Calculated properties

monoclinic HfO2 (P21/c), F on O's site next to interstitial H, on the O site with 3 Hf neighbours at a mean 2.08 Å, net spin 1 μB at charge +1 and 0 μB at charge 0, in a metastable form at charge +1 by HSE06 + one-dimensional multiphonon theory (remark: one charge is never the lowest (negative U); one vibration describes it poorly; the host also self-traps holes; such values missed their lab check badly, and real capture can be far faster) => direct multiphonon hole capture cross-section at 300 K, charge state 0 1.6e-16 cm², direct multiphonon hole capture cross-section at 150 K, charge state 0 1.8e-16 cm², direct multiphonon hole capture cross-section at 450 K, charge state 0 1.7e-16 cm², hole trapping coefficient at 300 K via direct multiphonon emission, trap charge state 0 prior to capture 1e-09 cm³/s, thermal activation energy of σ_p near 300 K, hole capture by the defect in charge state 0 0.00 eV
4H-silicon carbide (P6₃mc), defect pair of the Si vacancy and the C vacancy, on the quasi-cubic site of C and the quasi-cubic site of Si, net spin 1 μB at charge -1 and 0 μB at charge -2, in a metastable form at charge -2 by r²SCAN + one-dimensional multiphonon theory with HSE06 coupling (remark: such values missed their lab check badly, and real capture can be far faster) => σ_n (direct multiphonon, 300 K, q = -1) 2.4e-18 cm²
hexagonal gallium nitride, Nb substitutional on Ga, net spin 0 μB at charge +2 and 1 μB at charge +1 by DD-r²SCAN + one-dimensional multiphonon theory with HSE06 coupling (remark: from an extrapolated curve; other routes probably dominate; such values missed their lab check badly, and real capture can be far faster) => σ_n (direct multiphonon, 300 K, q = +2) 7.4e-18 cm²
c-silicon, Ti interstitial defect, net spin 2 μB at charge +2 and 3 μB at charge +1 by HISS + one-dimensional multiphonon theory with HSE06 coupling (remark: this level is far from its measurements; from an extrapolated curve; depends on where the coupling is taken; such values missed their lab check badly, and real capture can be far faster) => direct multiphonon hole capture cross-section at 300 K, charge state +1 4.3e-20 cm²